First-principles data

With GGA-PBEsol, we obtain for Ga_Si (site 4 of 6) in PdIrSi₂ (Pmm2, no. 25) (Ga doping level: 16.7%) a density of states within about 0.4 eV of the Fermi level of 0.317 states/eV per atom. Calculations on a two-dimensional crystal of SbNbSe₄ (P2/m, no. 10) (2 monolayers) with optB88-vdW yield a density of states within about 0.2 eV of the Fermi level of 0.187 states/eV per atom.